Within SCAN+rVV10, V<sub>3</sub>Se<sub>2</sub> (#139) is found to have a formation energy of -0.59 eV/atom.

CaSF<sub>6</sub> (#5) was studied in WC (remark: doubtful), where its hole mass (harmonic mean over directions) equals 7.961 m_e.

KTiO3 (C2/m) was studied in vdW-DF-cx, where its volume equals 12.3 Å³/atom.

Within DD-RSH-CAM, RbK₂P (Fm3̄m) is found to have a calculated band gap of 1.80 eV.